[r2SCAN] amorphous In-Ga oxide (In:Ga = 1:5), O atom (bonded to 3 Ga at 1.87 to 1.99 Å), defect-free, quenched sample 4 (remark: such values missed their lab check; a learned potential made the glass): oxygen-17 quadrupolar coupling C_Q = 3.36 MHz, η_Q = 0.86